Computed values

Hf(Se$_2$O$_5$)(SeO$_4$) (Cc, no. 9)
functional: r2SCAN
electron density of states mass: 8.1 m_e
effective density of conduction states at 300 K: 5.8e+20 per cm³
distance to the next conduction band: 0.00 eV
hole mass: 6.4 m_e
hole density of states mass: 12 m_e
effective density of valence states at 300 K: 1.1e+21 per cm³

CsGaSe$_3$ (P2$_1$/c, no. 14)
functional: r²SCAN+rVV10
quadrupole coupling size (Ga): 7.42 MHz
highest NQR line (Ga): 4.02 MHz

CePd6Cd (P4/mmm, tetragonal)
functional: r2SCAN
absorption of a small sphere in water (400 to 700 nm): 10 μm²/μm³
absorption of a small sphere in water (700 to 1350 nm): 4.3 μm²/μm³

BaSr$_2$Mg$_3$ (P4/mmm, no. 123)
functional: r2SCAN
bulk modulus: 19 GPa